Simulation summary

At the DFT (LDA) level, Mo₂TiSi₆ (C222) (applied [010]–[001] shear of +3%) shows a density of states within about 0.2 eV of the Fermi level of 0.373 states/eV per atom, an energy relative to the unstrained cell of 5.679 meV/atom and a shear stress of 4.562 GPa.